Computed values

Compound & Symmetry & Functional & T$_c$ (isotropic Migdal–Eliashberg) [K] & expt. \\
\hline
Sc$_2$GeB$_2$ & Cmmm & isotropic Eliashberg theory in PBEsol & 0.6 & - \\
YbPdTl & P-62m & isotropic Eliashberg theory in PBEsol & 0.0 & - \\
NbS & I4$_1$md & isotropic Eliashberg theory in PBEsol & 5.5 & - \\
YScSe$_2$ & R$\bar{3}$m & isotropic Eliashberg theory in PBEsol & 5.9 & - \\
LaIrIn5 & P4/mmm & isotropic Eliashberg theory in PBEsol & 0.0 & - \\
MgHg$_2$ & I4/mmm & isotropic Eliashberg theory in PBEsol & 0.3 & superconducting temperature = 4 K (tI6 (MoSi2)) \\
NaLi4 & I4/mmm & isotropic Eliashberg theory in PBEsol & 0.0 & - \\
PdSbTe & P2$_1$3 & isotropic Eliashberg theory in PBEsol & 0.0 & PdSbTe (pyrite type, Pa-3): superconducting temperature = 1.2 K \\
LiTl & Pm-3m & isotropic Eliashberg theory in PBEsol & 2.1 & - \\
WH & P6$_3$/mmc & isotropic Eliashberg theory in PBEsol & 0.5 & - \\
Li$_4$Ba$_3$Bi$_4$ & Immm & isotropic Eliashberg theory in PBEsol & 0.0 & - \\
LaRhSbO & P4/nmm & isotropic Eliashberg theory in PBEsol & 0.0 & - \\
Nb$_4$CuSi & P4/mcc & isotropic Eliashberg theory in r2SCAN & 3.9 & - \\
CdIn$_3$ & Pm$\bar{3}$m & isotropic Eliashberg theory in PBEsol & 2.6 & - \\
ZrTcSb & I4/mmm & isotropic Eliashberg theory in r2SCAN & 3.6 & - \\
PaGe & Fm$\bar{3}$m & isotropic Eliashberg theory in PBEsol & 0.0 & - \\
CsIrPtAs$_2$ & I$\bar{4}$m2 & isotropic Eliashberg theory in PBEsol & 4.3 & - \\
LaRh$_2$P$_2$ & P4/nmm & isotropic Eliashberg theory in PBEsol & 2.9 & - \\
Sc$_2$PbC & P6$_3$/mmc & isotropic Eliashberg theory in PBEsol & 0.0 & - \\
Ti$_5$ON$_4$ & Immm & isotropic Eliashberg theory in r2SCAN & 23.7 & - \\
Sc$_2$ZrP$_2$H$_2$ & R$\bar{3}$m & isotropic Eliashberg theory in PBEsol & 0.0 & - \\
Ba3Pd2 & R-3m & isotropic Eliashberg theory in PBEsol & 0.0 & - \\
Tc & P$\bar{3}$m1 & isotropic Eliashberg theory in PBEsol & 15.6 & Tc (hcp, P63/mmc): superconducting temperature = 7.92 K \\
V$_3$Re$_3$OsSi & R$\bar{3}$m & isotropic Eliashberg theory in PBEsol & 0.0 & - \\